First-principles data

crystal	system	method	remark	result
amorphous SiO2 with 4.1 OH per nm²	methoxo(methyl)bis(methylcyclopentadienyl)hafnium adsorbed on a full inhibitor layer of (dimethylamino)trimethylsilane (bound by SiMe3(NMe2) + H* → SiC3H9* + C2H7N; 2.8 per nm²), 1.45 nm² cell	transition-state theory on HSE06-D3(BJ)//r²SCAN+rVV10	not checked against measurements; one patch of a glass that a learned potential made; the slab has a lower form; with estimated vibrations	lg(k_des/s⁻¹), molecular desorption, T = 150 °C 10.8; lg(k_des/s⁻¹), molecular desorption, T = 250 °C 12.3
amorphous Si3N4 with 4.3 NH2 and 4.3 NH per nm²	H2 adsorbed on a full inhibitor layer of trichloro(propyl)silane (bound by Si(nPr)Cl3 + H* → SiC3H7Cl2* + HCl; 2.6 per nm²), 1.16 nm² cell	transition-state theory on optB88-vdW//r²SCAN+rVV10	r2SCAN+rVV10 missed its lab check on layers' densities and losses; one patch of a glass that a learned potential made; the slab has a lower form	lg(k_des/s⁻¹), molecular desorption, T = 150 °C 12.8; lg(k_des/s⁻¹), molecular desorption, T = 250 °C 12.8; lg(k_des/s⁻¹), molecular desorption, T = 350 °C 12.7; lg(k_des/s⁻¹), molecular desorption, T = 450 °C 12.7